| compound | space group | theory | length of lattice vector a [Å] | cell parameter along the b axis [Å] | lattice constant c [Å] | conventional unit cell angle β [deg] |
|---|---|---|---|---|---|---|
| MgMnO6Si2 | C2/c | PBE+U | 10.32 | 9.124 | 5.451 | 112.6 |